Simulation summary

O vacancy near the interface in HfO$_2$/SiO$_2$/Si(110), in SiO$_2$ (amorphous), 1.2 Å away from its boundary with the upper (110) side of the Si slab, interface no. 1, site with 2-fold silicon coordination by DFT-HSE06 (remark: one site in one model; one charge is only metastable; a charge may be bound only by the small cell; this method missed its lab check) => ε$_{vert}$(-2→-1) − E$_V$(Si) 1.59 eV, Franck-Condon relaxation energy in charge state -1 after the vertical transition from -2 0.21 eV, mass-weighted distortion ΔQ (-1/-2) 3.5 amu^½ Å
interstitial Ti near the interface of SiO2 on Si(001) (model 2), 1.0 Å into the Si from interface 1, bonded to 3 O + 1 Si at charge +2, bonded to 3 O + 1 Si at charge -1 by DFT-HSE06 (remark: one site in one model; one charge is only metastable; not converged with the cell's size; includes rebonding) => ε$_{vert}$(+2→+1) − E$_V$(Si) -0.02 eV, Franck-Condon relaxation energy in charge state +1 after the vertical transition from +2 0.86 eV, mass-weighted distortion ΔQ (+2/+1) 8.0 amu^½ Å
interstitial H atom near the interface of a Si$_2$N$_2$O layer on Si(001), 1.0 Å into the Si from interface 1, bonded to 1 Si at charge +1, bonded to 1 Si at charge -1 by DFT-HSE06 (remark: one site in one model; a metastable level; its depth differs with its charge; this method missed its lab check; includes rebonding) => ε$_{vert}$(-1→0) − E$_V$(Si) 0.30 eV, Franck-Condon relaxation energy in charge state 0 after the vertical transition from -1 0.55 eV, mass-weighted distortion ΔQ (0/-1) 6.2 amu^½ Å